| crystal | symmetry | system | theory | remark | substitutional energy [eV] |
|---|---|---|---|---|---|
| Zr6MoAg | C2/m, #12 | substitutional lead impurity at the molybdenum site, 1 out of 4 | r2SCAN+SOC | doubtful: it includes the strain energy of another functional's geometry | -0.80 |
| D03-ordered Fe3Al | - | substitutional hafnium impurity at the aluminum site, 1 out of 8 | r2SCAN | - | 0.63 |
| PtPd3Ga4 | R3, #146 | substitutional cobalt impurity at the palladium site, 1 out of 12 | PBEsol | - | 1.18 |
| Cu2Sb-type MnAlGe | - | substitutional indium impurity at the aluminum site, 1 out of 8 | PBEsol | - | 0.96 |
| Sr2Cu4GeAs3 | C222 | Hf substituting for Sr, 1 in 6 | HSE06 | doubtful: it includes the strain energy of another functional's geometry | 1.61 |
| CuMn2S4 | I41/amd | Zn substituting for Mn, 1 in 8 | MACE-MPA-0 (machine-learned potential) | - | 0.69 |
| SrCoRuGe2 | I-4m2, #119 | substitutional iridium impurity at the cobalt site, 1 out of 5 | GAM | - | -1.14 |
| CsHPtF6 | C2, #5 | substitutional iron impurity at the platinum site, 1 out of 4 | HSE06 | - | -3.33 |
| Ca2NbPt3Ge4 | C222, #21 | substitutional silicon impurity at the germanium site (site 3 of 3), 1 out of 12 | HSE06 | - | -0.19 |
| Ga2Te5 | I4/m, #87 | substitutional rhenium impurity at the gallium site, 1 out of 8 | r2SCAN+D3(BJ)-ATM | doubtful: it includes the strain energy of another functional's geometry | 3.51 |
| Hf3Zr3CN3 | Cm, #8 | substitutional vanadium impurity at the hafnium site (next to 3 N), 1 out of 9 | MACE-MPA-0 (machine-learned potential) | - | 1.19 |
| Sr2Pd4ZnP3 | P-4m2, #115 | substitutional copper impurity at the palladium site (site 1 of 3), 1 out of 16 | PBEsol | - | 0.60 |
| TaNb2Ru5 | Pbam | Zr substituting for Ta, 1 in 4 | r2SCAN | - | 0.24 |
| ordered SnGe0.5Si1.5N4 | Cm, #8 | substitutional sulfur impurity at the nitrogen site (site 1 of 6), 1 out of 16 | r2SCAN+rVV10 | doubtful: it includes the strain energy of another functional's geometry | 2.52 |
| Y8PtGe3Te4 | R-3m, #166 | substitutional lutetium impurity at the yttrium site (next to 3 Ge and 3 Te), 1 out of 16 | PET-OMAD-S (machine-learned potential) | - | 0.64 |
| stannite Cu2ZnSnS4 | - | substitutional arsenic impurity at the tin site, 1 out of 4 | optPBE-vdW | doubtful: it includes the strain energy of another functional's geometry | 1.40 |
| Sc2IrO6 | P42/mnm, #136 | substitutional ytterbium impurity at the scandium site, 1 out of 8 | PET-OMat-S (machine-learned potential) | - | -0.36 |
| Nb2WAlC2 | P63mc, #186 | substitutional tin impurity at the aluminum site, 1 out of 8 | PBEsol | - | 0.69 |
| BeCdSe2 | Pmn21, #31 | substitutional boron impurity at the beryllium site, 1 out of 8 | PET-MAD-S 1.6+D3(BJ) (machine-learned potential) | - | 2.73 |
| C54-TiSi2 | - | substitutional bismuth impurity at the titanium site, 1 out of 12 | r2SCAN | - | 6.29 |
| Zr3Zn3N | Fd-3m | Sb substituting for Zn (12-fold site), 1 in 12 | vdW-DF | doubtful: it includes the strain energy of another functional's geometry | 0.49 |
| HfSn3S4Se4 | P1, #1 | substitutional tellurium impurity at the sulfur site (site 1 of 3), 1 out of 12 | PET-MAD-S 1.6 (machine-learned potential) | doubtful: it includes the strain energy of another functional's geometry | 0.89 |
| MgLa2Si2 | P4/mbm, #127 | substitutional cerium impurity at the lanthanum site, 1 out of 12 | PET-OMat-S (machine-learned potential) | - | 0.26 |
| ordered Hf0.5Ti0.5Se1.5Te0.5 | P21/m, #11 | substitutional bismuth impurity at the titanium site, 1 out of 4 | rVV10 | - | 2.68 |